Relaxed structures from a DFT study of these cases:
- N on Si's site with added H near the interface of Si4O5N2 on Si(001)
- N on Si's site near the interface of Si4O5N2 on Si(001)

They can include metastable forms and reference structures, such as a clean host or a free molecule. Learned potentials proposed many of the starting structures, and made any amorphous part.

A periodic cell (H7N23O54Si153, charge -2), relaxed in r2SCAN:
237
Lattice="11.5491 0 0 0 11.5491 0 -0.5436 -0.5228 28.8671" pbc="T T T"
O 10.906 7.288 0.155
O 0.381 11.339 0.294
O 3.283 11.31 0.311
Si 10.285 11.411 0.498
Si 2.187 3.544 0.643
Si 9.295 3.831 0.566
O 5.121 6.013 0.579
Si 4.55 7.526 0.642
Si 4.927 11.24 0.619
Si 5.186 3.271 0.821
Si 9.462 7.438 1.002
Si 2.252 7.578 1.018
Si 1.829 11.34 1.121
Si 9.543 1.779 1.812
O 5.541 8.065 1.817
Si 5.449 5.228 2.03
Si 1.772 5.51 2.022
Si 9.531 9.571 1.961
Si 5.462 1.443 2.128
Si 1.816 1.819 2.231
Si 9.36 5.506 2.226
Si 5.513 9.652 2.284
Si 1.795 9.414 2.383
Si 7.556 1.709 3.261
Si 11.329 1.85 3.422
Si 11.378 5.544 3.439
Si 7.363 5.597 3.408
Si 7.591 9.641 3.394
Si 3.629 5.545 3.507
Si 11.314 9.445 3.521
Si 3.675 1.713 3.632
Si 3.668 9.552 3.742
Si 7.451 3.641 4.727
Si 7.466 7.597 4.71
Si 7.553 -0.075 4.823
Si 11.324 7.487 4.825
Si 11.333 11.437 4.796
Si 3.667 3.674 4.923
Si 11.333 3.692 4.882
Si 3.67 7.499 4.881
Si 3.615 11.436 5.055
Si 9.369 7.519 6.15
Si 1.713 3.672 6.249
Si 5.611 3.664 6.231
Si 9.343 3.691 6.171
Si 1.706 7.524 6.199
Si 5.61 7.546 6.199
Si 5.628 11.417 6.234
Si 9.44 11.433 6.206
Si 1.642 11.424 6.263
Si 9.396 9.467 7.527
Si 1.688 1.77 7.626
Si 5.587 1.757 7.612
Si 9.389 1.785 7.585
Si 1.71 5.617 7.591
Si 5.609 5.619 7.574
Si 9.353 5.618 7.56
Si 1.677 9.466 7.551
Si 5.578 9.473 7.571
Si 3.644 1.736 8.945
Si 11.308 1.79 8.946
Si 3.662 5.638 8.943
Si 11.302 5.609 8.917
Si 3.614 9.489 8.899
Si 7.49 9.477 8.945
Si 11.312 9.478 8.906
Si 7.479 1.721 8.991
Si 7.474 5.646 9.003
Si 11.316 7.559 10.248
Si 3.599 -0.178 10.323
Si 11.304 -0.142 10.281
Si -0.177 3.689 10.311
Si 3.663 3.67 10.274
Si 7.505 3.667 10.289
Si 3.598 7.597 10.296
Si 7.425 7.61 10.37
Si 7.425 11.342 10.403
Si 9.431 3.64 11.627
Si 5.586 3.674 11.633
Si 1.653 7.593 11.643
Si 9.42 7.609 11.626
Si 9.411 -0.166 11.688
Si 1.773 3.663 11.681
Si 5.458 7.725 11.75
Si 1.66 11.334 11.657
Si 5.45 11.298 11.796
Si 9.491 5.617 12.843
Si 5.514 5.683 12.841
Si 1.768 1.703 13.048
Si 5.557 1.743 13.015
Si 1.804 5.631 12.973
Si 1.856 9.466 13.031
Si 9.448 1.753 13.067
Si 9.434 9.487 13.082
Si 5.412 9.518 13.456
Si 7.514 5.792 14.015
Si -0.184 5.458 14.237
Si -0.113 9.408 14.307
Si -0.156 1.694 14.438
Si 7.479 1.738 14.389
Si 3.744 5.86 14.352
Si 3.707 1.656 14.452
Si 7.549 9.622 14.52
N 4.373 9.507 14.928
Si 7.315 3.891 15.278
Si -0.08 7.39 15.513
Si 7.545 7.544 15.591
Si 3.628 3.817 15.66
Si 3.919 11.074 15.723
Si -0.13 -0.281 15.773
Si -0.24 3.619 15.808
Si 7.675 -0.022 16.05
Si 3.87 8.048 16.015
Si 9.082 3.873 16.715
Si 9.525 7.093 16.741
Si 5.585 4.503 16.776
Si 1.812 6.949 16.846
Si 1.896 -0.014 16.896
H 2.062 1.486 16.877
Si 5.749 6.871 16.944
Si 1.757 4.402 16.997
H 3.461 9.124 17.035
Si 5.65 -0.091 17.317
Si 9.732 -0.056 17.433
N 9.32 5.434 17.392
O 8.314 2.784 17.762
O 1.416 7.797 18.232
O 6.033 3.971 18.317
O 5.518 10.117 18.325
N 5.665 1.349 18.393
N 9.795 7.638 18.401
O 10.256 1.119 18.497
O 2.019 3.726 18.498
O 6.345 6.966 18.496
O 9.504 10.244 18.461
Si 6.901 2.62 18.565
Si 9.729 6.01 18.919
Si 1.888 -0.096 19.264
Si 9.415 8.938 19.404
O 11.151 5.437 19.45
N 3.597 -0.128 19.594
O 3.467 8.642 19.628
Si 4.48 9.919 19.581
Si 4.564 1.306 19.749
Si 1.853 8.347 19.67
N 1.085 1.469 19.853
Si 7.174 7.062 19.869
Si 10.911 1.314 19.978
Si 1.951 3.028 19.958
N 7.835 8.663 20.024
N 1.223 9.971 20.021
O 7.409 2.327 20.077
N 8.52 5.923 20.113
N 3.504 2.512 20.533
O 1.388 7.085 20.687
O 7.584 -0.306 20.804
Si 0.477 5.686 20.793
O 10.4 9.027 20.754
O 10.659 -0.001 20.882
O 10.193 2.489 20.861
O 1.348 4.27 20.936
H 6.191 6.833 20.931
O 5.434 9.693 20.879
Si 7.046 9.739 21.072
Si -0.06 10.189 21.14
Si 7.066 1.187 21.197
N 5.386 1.15 21.319
Si 9.045 5.636 21.706
Si 3.892 1.6 22.03
N 10.779 5.853 22.021
H 2.909 0.515 22.06
Si 9.289 2.657 22.218
O 8.666 4.144 22.205
O 8.023 1.652 22.419
O 8.129 6.665 22.571
O 7.366 9.261 22.612
O 0.563 10.366 22.649
Si 7.258 7.803 23.305
O 5.665 7.422 23.36
O 10.201 2.424 23.531
O 3.961 2.033 23.613
H 1.315 4.771 23.71
Si 10.971 6.149 23.704
O 10.799 7.736 24.06
Si 1.019 10.88 24.138
H 7.086 4.372 24.326
N 0.87 5.455 24.309
O 3.237 8.072 24.324
O 2.526 -0.076 24.354
O 9.669 5.521 24.469
O 0.067 0.54 24.628
Si 4.723 7.502 24.673
Si 3.593 1.038 24.885
Si 10.494 1.658 24.917
N 7.845 7.736 24.919
N 0.885 9.472 25.106
N 7.122 4.936 25.164
Si 8.396 6.075 25.31
Si 10.91 8.746 25.329
O 4.921 0.268 25.41
O 4.614 6.014 25.355
O 9.794 9.907 25.429
Si 2.203 8.491 25.526
O 9.211 0.912 25.575
N 5.382 8.608 25.815
O 10.988 2.78 25.963
Si 1.352 5.543 25.962
Si 7.064 8.82 26.027
N 7.273 10.544 26.017
O 3.037 1.953 26.103
Si 5.742 5.131 26.157
O 1.82 7.071 26.214
Si 8.902 11.012 26.231
O 2.483 4.468 26.39
Si 5.928 -0.091 26.648
O 2.964 9.379 26.63
O 10.886 7.905 26.708
N 5.1 3.663 26.786
N 8.871 6.146 26.939
Si 3.404 3.277 27.003
N 0.004 5.248 27.001
Si 4.451 9.091 27.163
O 6.486 1.287 27.299
Si -0.401 3.607 27.337
O 6.294 6.024 27.408
Si 10.459 6.505 27.42
O 7.454 8.372 27.546
O 9.222 11.018 27.824
Si 6.075 2.743 27.928
Si 7.627 6.785 27.944
N 5.091 10.528 27.874
O 0.722 2.819 28.179
O 4.354 7.871 28.201
O 9.889 3.587 28.318
O 7.433 3.437 28.463
H 1.193 7.302 28.528
N 3.183 2.97 28.715

A periodic cell (H7N23O54Si153, charge -1, net moment 1 μB), relaxed in r2SCAN:
237
Lattice="11.5491 0 0 0 11.5491 0 -0.5436 -0.5228 28.8671" pbc="T T T"
O 10.915 7.305 0.165
O 0.401 11.376 0.298
O 3.301 11.351 0.321
Si 10.306 11.432 0.511
Si 9.301 3.85 0.577
O 5.137 6.041 0.597
Si 4.944 11.269 0.628
Si 2.199 3.569 0.655
Si 4.567 7.555 0.659
Si 5.197 3.293 0.835
Si 9.472 7.467 1.012
Si 2.269 7.616 1.024
Si 1.847 11.379 1.128
Si 9.56 1.805 1.823
O 5.555 8.098 1.836
Si 5.466 5.253 2.043
Si 1.791 5.547 2.02
Si 9.553 9.601 1.97
Si 5.487 1.471 2.147
Si 1.833 1.855 2.246
Si 9.375 5.534 2.23
Si 5.534 9.688 2.292
Si 1.817 9.453 2.39
Si 7.583 1.758 3.276
Si 11.346 1.895 3.429
Si 7.386 5.638 3.419
Si 11.399 5.593 3.43
Si 7.615 9.685 3.399
Si 3.644 5.588 3.509
Si 11.336 9.49 3.528
Si 3.696 1.76 3.641
Si 3.689 9.6 3.748
Si 7.497 7.644 4.716
Si 11.354 -0.065 4.803
Si 7.582 -0.03 4.831
Si 7.494 3.696 4.752
Si 11.349 7.533 4.825
Si 3.692 3.725 4.931
Si 11.363 3.75 4.875
Si 3.692 7.546 4.882
Si 3.637 -0.065 5.063
Si 5.654 -0.076 6.234
Si 9.47 -0.059 6.22
Si 1.731 3.734 6.249
Si 5.642 3.731 6.232
Si 9.403 3.772 6.198
Si 1.73 7.578 6.198
Si 5.634 7.602 6.193
Si 9.402 7.579 6.156
Si 1.663 -0.071 6.269
Si 1.703 9.518 7.55
Si 9.439 9.519 7.536
Si 1.709 1.834 7.621
Si 5.624 1.823 7.599
Si 9.447 1.855 7.588
Si 1.732 5.679 7.592
Si 5.641 5.685 7.574
Si 9.411 5.707 7.596
Si 5.608 9.527 7.563
Si 3.672 1.827 8.913
Si 3.686 5.701 8.927
Si 7.524 9.537 8.93
Si 11.357 9.534 8.928
Si 3.642 9.55 8.886
Si 7.529 1.827 8.959
Si 11.355 1.841 8.98
Si 7.507 5.726 9.003
Si 11.363 5.722 8.969
Si -0.182 -0.112 10.328
Si 3.655 -0.086 10.267
Si 7.529 -0.109 10.323
Si 3.675 3.746 10.266
Si -0.183 3.77 10.309
Si 7.509 3.754 10.294
Si 3.643 7.652 10.279
Si -0.136 7.682 10.359
Si 7.477 7.684 10.376
Si 5.563 -0.072 11.635
Si 9.426 3.693 11.633
Si 1.764 3.76 11.645
Si 5.582 3.785 11.643
Si 1.765 -0.09 11.671
Si 9.45 -0.141 11.698
Si 9.46 7.664 11.661
Si 5.486 7.809 11.72
Si 1.807 7.727 11.773
Si 9.464 5.66 12.864
Si 5.499 5.791 12.883
Si 1.743 1.835 13.029
Si 5.551 1.836 12.993
Si 9.431 1.783 13.045
Si 1.755 5.685 12.99
Si 9.459 9.519 13.123
Si 2.115 9.687 13.19
Si 5.314 9.746 13.204
N 3.725 10.098 14.033
Si 7.489 5.81 14.062
Si -0.222 5.462 14.258
Si -0.188 1.705 14.412
Si 7.468 1.724 14.364
Si 3.659 1.837 14.407
Si 3.673 5.724 14.367
Si -0.009 9.447 14.39
Si 7.417 9.64 14.514
Si 7.302 3.857 15.257
Si 3.744 -0.277 15.454
Si -0.114 7.38 15.543
Si 7.471 7.564 15.635
Si 3.579 3.801 15.746
Si -0.18 -0.229 15.807
Si -0.298 3.586 15.804
H 3.607 8.726 15.867
Si 7.616 -0.038 16.037
Si 3.691 7.284 16.173
Si 9.041 3.842 16.714
Si 5.609 4.375 16.794
Si 9.471 7.078 16.773
Si 1.845 0 16.907
H 2.057 1.489 16.982
Si 1.588 6.739 17.025
Si 5.788 6.694 17.027
Si 1.638 4.287 17.062
Si 5.537 -0.152 17.177
N 9.281 5.404 17.403
Si 9.667 -0.078 17.461
O 8.283 2.706 17.713
O 5.303 10.022 18.116
N 5.605 1.238 18.34
O 6.012 3.843 18.334
O 1.266 7.737 18.302
N 9.781 7.591 18.423
O 10.2 1.08 18.531
Si 6.88 2.486 18.529
O 1.951 3.606 18.53
O 9.479 10.189 18.453
O 6.291 6.853 18.58
Si 9.711 5.963 18.941
Si 1.841 -0.154 19.291
Si 9.395 8.894 19.42
O 11.139 5.391 19.467
O 3.39 8.585 19.528
Si 4.411 9.856 19.486
N 3.549 -0.19 19.583
Si 4.528 1.231 19.734
Si 1.785 8.295 19.715
N 1.038 1.389 19.892
Si 7.164 6.991 19.926
Si 10.86 1.262 20.014
O 7.413 2.194 20.023
Si 1.91 2.943 20.004
N 7.81 8.6 20.009
N 8.512 5.866 20.14
N 1.179 9.922 20.057
N 3.475 2.435 20.535
O 1.376 7.021 20.733
O 5.409 9.63 20.741
Si 0.453 5.623 20.828
O 10.368 8.982 20.775
O 7.567 11.167 20.791
O 10.591 -0.055 20.905
O 10.166 2.454 20.886
O 1.318 4.201 20.961
H 6.188 6.785 20.997
Si 7.004 9.674 21.042
Si 7.054 1.109 21.185
Si -0.104 10.154 21.181
N 5.373 1.086 21.288
Si 9.029 5.591 21.744
Si 3.89 1.535 22.031
N 10.761 5.806 22.046
H 2.924 0.435 22.072
Si 9.257 2.618 22.243
O 8.624 4.101 22.227
O 7.996 1.6 22.406
O 8.116 6.645 22.578
O 7.287 9.216 22.586
O 0.538 10.358 22.671
Si 7.228 7.771 23.317
O 5.641 7.378 23.38
O 3.964 2.001 23.599
O 10.168 2.402 23.552
Si 10.966 6.137 23.728
H 1.273 4.718 23.755
O 10.8 7.727 24.065
Si 1.012 10.878 24.16
N 0.87 5.451 24.323
O 3.229 8.075 24.34
O 2.521 -0.082 24.368
H 7.079 4.364 24.355
O 9.655 5.514 24.479
O 0.066 0.544 24.639
Si 4.708 7.496 24.698
Si 3.594 1.03 24.895
Si 10.492 1.657 24.944
N 7.837 7.736 24.92
N 0.88 9.47 25.121
N 7.111 4.946 25.18
Si 8.39 6.076 25.329
Si 10.906 8.742 25.336
O 4.926 0.268 25.414
O 4.598 6.019 25.396
O 9.791 9.906 25.431
Si 2.2 8.495 25.546
O 9.216 0.913 25.608
N 5.379 8.618 25.819
O 10.998 2.788 25.971
Si 1.355 5.545 25.979
Si 7.061 8.827 26.029
N 7.276 10.55 26.022
O 3.045 1.96 26.102
Si 5.737 5.14 26.183
O 1.818 7.074 26.228
Si 8.905 11.007 26.249
O 2.483 4.466 26.401
O 2.962 9.385 26.647
Si 5.937 -0.08 26.655
O 10.885 7.905 26.713
N 5.104 3.666 26.799
Si 3.41 3.28 27.013
N 0.007 5.254 27.016
N 8.872 6.154 26.954
Si 4.455 9.108 27.173
O 6.495 1.299 27.302
Si -0.394 3.612 27.35
O 6.298 6.034 27.428
Si 10.461 6.509 27.433
O 7.457 8.383 27.547
O 9.229 11.007 27.84
Si 6.084 2.751 27.94
N 5.098 10.546 27.88
Si 7.63 6.801 27.958
O 0.732 2.83 28.193
O 4.374 7.893 28.216
O 9.893 3.592 28.325
O 7.439 3.45 28.474
H 1.205 7.346 28.537
N 3.194 2.982 28.726

A periodic cell (H7N23O54Si153, charge -1, net moment 1 μB), relaxed in r2SCAN:
237
Lattice="11.5491 0 0 0 11.5491 0 -0.5436 -0.5228 28.8671" pbc="T T T"
O 10.906 7.29 0.159
O 3.288 11.325 0.319
O 0.385 11.355 0.302
Si 10.29 11.42 0.505
Si 9.295 3.839 0.566
O 5.128 6.025 0.588
Si 4.931 11.25 0.624
Si 2.188 3.557 0.658
Si 4.556 7.538 0.651
Si 5.185 3.281 0.828
Si 9.463 7.448 1.004
Si 2.257 7.594 1.022
Si 1.834 11.356 1.127
Si 9.547 1.791 1.818
O 5.542 8.076 1.832
Si 5.454 5.239 2.036
Si 1.777 5.527 2.028
Si 9.537 9.581 1.965
Si 5.466 1.455 2.136
Si 1.821 1.832 2.243
Si 9.367 5.516 2.227
Si 5.516 9.665 2.29
Si 1.799 9.429 2.389
Si 7.561 1.725 3.265
Si 11.332 1.868 3.428
Si 7.371 5.611 3.412
Si 11.383 5.562 3.441
Si 7.597 9.658 3.396
Si 3.634 5.563 3.511
Si 11.317 9.464 3.527
Si 3.681 1.729 3.64
Si 3.672 9.57 3.747
Si 7.46 3.657 4.732
Si 7.472 7.613 4.709
Si 7.557 -0.057 4.826
Si 11.328 7.506 4.827
Si 11.334 11.457 4.803
Si 3.676 3.692 4.926
Si 11.342 3.712 4.884
Si 3.675 7.517 4.883
Si 3.62 11.453 5.061
Si 9.373 7.542 6.15
Si 5.633 -0.113 6.237
Si 9.441 -0.088 6.214
Si 1.722 3.694 6.25
Si 5.619 3.684 6.234
Si 9.355 3.715 6.176
Si 1.712 7.545 6.199
Si 5.616 7.565 6.197
Si 1.645 -0.103 6.267
Si 9.398 9.491 7.524
Si 1.698 1.794 7.628
Si 5.594 1.777 7.613
Si 9.398 1.816 7.596
Si 1.718 5.64 7.592
Si 5.617 5.641 7.575
Si 9.359 5.643 7.561
Si 1.681 9.486 7.551
Si 5.583 9.491 7.568
Si 3.653 1.763 8.947
Si 11.309 5.631 8.913
Si 3.671 5.664 8.943
Si 3.62 9.51 8.895
Si 7.493 9.501 8.942
Si 11.314 9.502 8.901
Si 7.483 1.763 8.996
Si 11.324 1.811 8.955
Si 7.48 5.675 9.003
Si 11.316 7.582 10.236
Si 3.609 -0.155 10.316
Si 11.328 -0.125 10.286
Si -0.179 3.716 10.313
Si 3.665 3.699 10.275
Si 7.49 3.709 10.307
Si 3.606 7.623 10.297
Si 7.454 -0.174 10.384
Si 7.435 7.636 10.37
Si 9.425 3.65 11.625
Si 1.651 7.627 11.629
Si 9.431 7.621 11.625
Si 1.685 -0.207 11.668
Si 9.43 -0.155 11.681
Si 1.774 3.687 11.677
Si 5.566 3.745 11.663
Si 5.471 7.778 11.749
Si 5.482 -0.172 11.758
Si 9.466 5.624 12.837
Si 5.474 5.762 12.896
Si 1.76 1.726 13.038
Si 5.564 1.799 13.015
Si 1.747 5.666 12.956
Si 1.919 9.467 13.049
Si 9.441 1.758 13.06
Si 9.498 9.497 13.075
Si 5.55 9.623 13.393
Si 7.499 5.806 14.028
Si -0.221 5.429 14.239
Si -0.056 9.411 14.31
Si -0.165 1.667 14.422
Si 3.696 1.74 14.428
Si 7.481 1.75 14.395
Si 3.637 5.933 14.391
Si 7.638 9.652 14.518
N 4.533 9.634 14.885
Si 7.297 3.901 15.283
Si -0.117 7.371 15.49
Si 7.587 7.568 15.583
Si 3.595 3.871 15.71
Si 4.076 8.072 15.673
Si 3.97 11.178 15.669
Si -0.291 3.565 15.799
Si -0.106 11.26 15.782
Si 7.703 -0.008 16.062
H 2.918 8.564 16.475
Si 9.053 3.86 16.727
Si 5.586 4.525 16.794
Si 9.526 7.076 16.759
Si 1.93 -0.072 16.902
H 2.156 1.42 16.912
Si 1.567 6.689 16.928
Si 5.8 6.903 16.93
Si 1.668 4.264 17.044
Si 5.658 -0.069 17.305
Si 9.752 -0.069 17.445
N 9.317 5.419 17.398
O 8.292 2.775 17.774
O 1.443 7.699 18.225
O 5.443 10.088 18.231
O 6.019 3.974 18.326
N 5.66 1.337 18.415
N 9.821 7.614 18.408
O 10.256 1.106 18.511
O 1.989 3.61 18.522
O 6.331 7 18.495
O 9.537 10.216 18.454
Si 6.885 2.619 18.588
Si 9.728 5.987 18.932
Si 1.889 -0.144 19.28
Si 9.436 8.917 19.41
O 11.145 5.398 19.461
O 3.462 8.615 19.547
Si 4.475 9.895 19.544
N 3.596 -0.157 19.605
Si 1.856 8.292 19.666
Si 4.558 1.276 19.778
N 1.081 1.398 19.885
Si 7.175 7.063 19.871
Si 10.903 1.267 20.002
Si 1.936 2.96 20.004
N 7.849 8.658 20.01
N 1.222 9.912 20.014
O 7.392 2.334 20.098
N 8.51 5.914 20.112
N 3.496 2.473 20.564
O 1.398 7.035 20.682
O 7.582 -0.311 20.784
Si 0.468 5.644 20.811
O 10.413 8.979 20.762
O 5.447 9.664 20.819
O 10.645 -0.061 20.881
O 10.196 2.447 20.881
H 6.182 6.836 20.923
O 1.33 4.22 20.95
Si 7.054 9.731 21.058
Si 7.066 1.176 21.209
Si -0.051 10.145 21.152
N 5.388 1.121 21.338
Si 9.034 5.625 21.714
N 10.771 5.839 22.026
H 2.93 0.468 22.087
Si 3.898 1.568 22.062
Si 9.288 2.644 22.234
O 8.659 4.128 22.193
O 8.028 1.63 22.43
O 8.115 6.663 22.562
O 7.355 9.255 22.596
O 0.591 10.346 22.644
Si 7.249 7.801 23.307
O 5.656 7.426 23.361
O 10.195 2.437 23.55
O 3.957 2.025 23.632
H 1.255 4.707 23.746
Si 10.966 6.146 23.712
O 10.8 7.733 24.062
Si 1.023 10.872 24.142
H 7.078 4.369 24.335
N 0.867 5.451 24.311
O 3.234 8.079 24.329
O 2.526 -0.081 24.373
O 9.655 5.521 24.462
O 0.06 0.533 24.6
Si 4.718 7.506 24.68
Si 3.59 1.032 24.909
Si 10.501 1.656 24.926
N 7.842 7.739 24.916
N 0.882 9.47 25.113
N 7.114 4.94 25.168
Si 8.389 6.076 25.315
Si 10.908 8.743 25.334
O 4.923 0.267 25.421
O 4.609 6.02 25.362
O 9.792 9.906 25.433
Si 2.201 8.491 25.535
O 9.22 0.914 25.587
N 5.382 8.614 25.818
O 11.018 2.769 25.969
Si 1.348 5.541 25.966
Si 7.064 8.826 26.028
N 7.275 10.55 26.022
O 3.035 1.948 26.124
Si 5.736 5.136 26.164
O 1.815 7.069 26.214
Si 8.905 11.013 26.239
O 2.478 4.463 26.392
O 2.961 9.376 26.642
Si 5.934 -0.086 26.658
O 10.885 7.901 26.71
N 5.096 3.667 26.793
N 8.868 6.148 26.942
Si 3.401 3.28 27.014
N 0.002 5.246 27.007
Si 4.453 9.097 27.169
O 6.49 1.294 27.307
Si -0.398 3.603 27.343
O 6.292 6.03 27.413
Si 10.457 6.503 27.424
O 7.457 8.376 27.546
O 9.224 11.018 27.832
Si 6.073 2.749 27.934
Si 7.625 6.79 27.947
N 5.094 10.535 27.881
O 0.716 2.824 28.202
O 4.364 7.88 28.212
O 9.877 3.579 28.303
O 7.424 3.449 28.479
H 1.195 7.314 28.533
N 3.182 2.982 28.727

A periodic cell (H7N23O54Si153, charge -1, net moment 1 μB), relaxed in r2SCAN:
237
Lattice="11.5491 0 0 0 11.5491 0 -0.5436 -0.5228 28.8671" pbc="T T T"
O 10.918 7.303 0.165
O 0.407 11.377 0.309
O 3.314 11.351 0.333
Si 10.311 11.43 0.511
Si 9.307 3.853 0.574
O 5.148 6.04 0.599
Si 4.958 11.268 0.628
Si 2.204 3.568 0.651
Si 4.58 7.555 0.661
Si 5.202 3.292 0.828
Si 9.476 7.466 1.007
Si 2.28 7.613 1.023
Si 1.857 11.377 1.132
Si 9.572 1.806 1.822
O 5.564 8.091 1.845
Si 5.476 5.249 2.042
Si 1.803 5.545 2.021
Si 9.565 9.597 1.971
Si 5.5 1.474 2.148
Si 1.846 1.853 2.247
Si 9.387 5.535 2.229
Si 5.546 9.684 2.292
Si 1.829 9.448 2.39
Si 7.599 1.752 3.282
Si 11.359 1.89 3.428
Si 7.4 5.63 3.421
Si 11.412 5.587 3.43
Si 7.628 9.681 3.399
Si 3.657 5.585 3.512
Si 11.349 9.485 3.527
Si 3.709 1.754 3.643
Si 3.701 9.596 3.748
Si 7.511 7.637 4.713
Si 11.37 -0.07 4.799
Si 7.598 -0.038 4.833
Si 7.518 3.689 4.755
Si 11.366 7.526 4.821
Si 3.71 3.719 4.931
Si 11.382 3.742 4.873
Si 3.71 7.541 4.88
Si 3.653 -0.071 5.064
Si 5.672 -0.085 6.234
Si 9.489 -0.068 6.219
Si 1.749 3.725 6.247
Si 5.662 3.716 6.228
Si 9.431 3.759 6.204
Si 1.746 7.57 6.194
Si 5.654 7.592 6.192
Si 9.419 7.571 6.151
Si 1.677 -0.077 6.267
Si 1.722 9.511 7.545
Si 9.461 9.51 7.535
Si 1.728 1.825 7.621
Si 5.646 1.812 7.602
Si 9.47 1.839 7.595
Si 1.753 5.671 7.593
Si 5.669 5.67 7.568
Si 9.436 5.701 7.596
Si 5.631 9.518 7.561
Si 3.692 1.816 8.912
Si 3.712 5.677 8.916
Si 3.663 9.542 8.877
Si 7.547 9.528 8.928
Si 11.38 9.525 8.928
Si -0.168 1.828 8.987
Si 7.55 1.812 8.965
Si -0.161 5.714 8.981
Si 7.534 5.704 8.998
Si -0.154 -0.126 10.334
Si 3.677 -0.1 10.262
Si 7.55 -0.12 10.327
Si 3.696 3.732 10.268
Si 7.531 3.739 10.3
Si -0.163 3.757 10.314
Si 3.676 7.634 10.251
Si -0.109 7.675 10.363
Si 7.514 7.662 10.356
Si 5.579 -0.089 11.638
Si 1.784 3.744 11.645
Si 9.449 3.683 11.641
Si 5.602 3.755 11.646
Si 1.801 -0.105 11.686
Si 9.474 -0.139 11.7
Si 9.483 7.656 11.66
Si 5.525 7.757 11.684
Si 1.857 7.684 11.758
Si 9.492 5.655 12.866
Si 5.517 5.761 12.88
Si 1.763 1.828 13.035
Si 5.559 1.813 13.007
Si 1.786 5.66 12.998
Si 9.455 1.779 13.062
Si 9.489 9.52 13.116
Si 2.146 9.643 13.188
Si 5.346 9.678 13.162
N 3.768 9.949 14.01
Si 7.512 5.805 14.051
Si -0.197 5.484 14.27
Si -0.16 1.722 14.426
Si 7.481 1.718 14.372
Si 3.67 1.79 14.421
Si 3.699 5.696 14.376
Si 0.001 9.476 14.433
Si 7.457 9.632 14.518
Si 7.321 3.862 15.257
Si 3.695 11.192 15.406
Si -0.091 7.404 15.561
Si 7.504 7.554 15.626
Si 3.597 3.756 15.739
Si -0.127 -0.186 15.827
Si -0.275 3.608 15.809
Si 7.624 -0.039 16.052
Si 3.707 7.372 16.059
Si 9.055 3.844 16.722
Si 5.607 4.388 16.781
Si 9.495 7.076 16.78
Si 1.887 11.211 16.948
H 2.463 1.19 17.019
Si 5.779 6.732 16.989
Si 1.651 6.776 17
H 1.801 9.648 16.987
Si 1.682 4.296 17.054
Si 5.513 -0.144 17.165
N 9.298 5.405 17.41
Si 9.697 -0.071 17.463
O 8.28 2.712 17.711
O 5.289 10.034 18.115
N 5.608 1.242 18.336
O 6.016 3.859 18.316
O 1.308 7.581 18.382
N 9.792 7.594 18.427
O 9.505 10.188 18.445
O 10.188 1.095 18.54
Si 6.873 2.494 18.526
O 1.948 3.656 18.544
O 6.291 6.868 18.543
Si 9.72 5.967 18.951
Si 1.805 -0.161 19.289
Si 9.399 8.901 19.42
O 11.138 5.392 19.488
O 3.401 8.573 19.546
Si 4.396 9.863 19.488
N 3.532 -0.188 19.589
Si 4.512 1.229 19.72
Si 1.8 8.268 19.75
N 1.035 1.418 19.903
Si 7.157 7.004 19.9
Si 10.866 1.27 20.018
O 7.402 2.214 20.024
Si 1.908 2.955 20.005
N 7.803 8.612 19.988
N 8.504 5.877 20.135
N 1.188 9.881 20.101
N 3.477 2.447 20.529
O 5.408 9.641 20.737
O 7.569 -0.371 20.782
Si 0.457 5.625 20.847
O 1.376 7.021 20.806
O 10.342 8.983 20.791
O 10.609 -0.06 20.896
O 10.153 2.45 20.895
O 1.319 4.206 20.982
H 6.177 6.797 20.968
Si 7.002 9.685 21.027
Si 7.043 1.116 21.177
Si -0.106 10.138 21.19
N 5.365 1.084 21.28
Si 9.018 5.592 21.74
Si 3.886 1.543 22.019
H 2.909 0.452 22.072
N 10.747 5.804 22.054
Si 9.241 2.619 22.244
O 8.611 4.105 22.227
O 7.978 1.604 22.407
O 8.105 6.64 22.584
O 7.29 9.219 22.572
O 0.51 10.357 22.695
Si 7.225 7.779 23.308
O 5.636 7.389 23.38
O 3.967 2.003 23.594
O 10.147 2.405 23.56
H 1.298 4.752 23.739
Si 10.961 6.139 23.727
O 10.799 7.729 24.072
Si 1.006 10.883 24.166
H 7.074 4.378 24.349
N 0.867 5.454 24.326
O 3.227 8.085 24.348
O 2.518 -0.08 24.373
O 9.657 5.517 24.491
O 0.066 0.553 24.653
Si 4.706 7.505 24.697
Si 3.594 1.035 24.885
Si 10.488 1.663 24.945
N 7.834 7.743 24.916
N 0.879 9.478 25.136
N 7.111 4.952 25.181
Si 8.388 6.084 25.325
Si 10.907 8.746 25.338
O 4.924 0.272 25.416
O 4.597 6.028 25.398
O 9.79 9.909 25.435
O 9.217 0.92 25.625
Si 2.198 8.501 25.554
N 5.379 8.624 25.821
O 11.001 2.794 25.972
Si 1.355 5.551 25.976
Si 7.062 8.833 26.026
N 7.278 10.556 26.024
O 3.049 1.965 26.098
Si 5.737 5.148 26.18
O 1.819 7.077 26.236
Si 8.907 11.011 26.251
O 2.482 4.472 26.407
Si 5.938 -0.074 26.65
O 10.883 7.912 26.72
O 2.962 9.384 26.662
N 5.106 3.673 26.8
Si 3.412 3.283 27.006
N 0.009 5.258 27.017
N 8.869 6.16 26.953
Si 4.46 9.112 27.174
O 6.498 1.304 27.302
Si -0.393 3.618 27.346
O 6.297 6.037 27.431
Si 10.46 6.513 27.429
O 7.456 8.388 27.547
O 9.231 11.002 27.845
Si 6.087 2.756 27.933
N 5.104 10.552 27.881
Si 7.629 6.806 27.954
O 0.726 2.833 28.2
O 4.389 7.902 28.227
O 9.893 3.598 28.321
O 7.438 3.452 28.485
H 1.214 7.34 28.537
N 3.197 2.981 28.724
